DFT results

Task: estimate the r2SCAN meta-GGA result for BaSrHf2O6 in Cmcm, No. 63.
Answer: atomic volume 14.2 A^3/atom